DFT results

one Sr atom on free-standing monolayer 1H-MoTe2 with one Te vacancy in the upper face | RPBE on r2SCAN+rVV10 geometries (remark: the same calculation in r2SCAN+rVV10 missed its lab check) | E$_b$ at the lowest-energy site, relative to the free atom (positive = bound): 2.77 eV | saddle-point energy for passing through, measured from the free-atom limit: 1.75 eV | energy change from an adatom on the pristine sheet to the most stable site: -2.35 eV | relative energy of the pass-through transition state (zero: adatom on pristine sheet): 2.17 eV
RuAl (Pm-3m), C-C pair (interstitial C), CsCl type structure, 108-site supercell, 1.51 Å apart, sharing 3 host neighbours, each C beside 2 Al and 4 Ru | RPBE on rescaled r2SCAN geometries (remark: not checked against measurements) | pair binding energy (positive when binding is favorable): -0.395 eV
Ru (P6$_3$/mmc), Mo_Ru-C_i pair, 96-site supercell, pair separation 3.60 Å, 2 common host neighbors, C coordinated by 6 Ru | PBEsol on rescaled r2SCAN geometries (remark: not checked against measurements) | pair binding energy (positive when binding is favorable): 0.042 eV
Cu (Fm-3m), Mn-Si pair (Mn on Cu's site and Si on Cu's site), 108-site supercell | PBEsol on rescaled r2SCAN geometries (remark: the same calculation in r2SCAN missed its lab check on indium's pairs in Cu and Ag) | binding energy E$_b$ in the most energetically favorable arrangement identified (positive values indicate attraction): 0.048 eV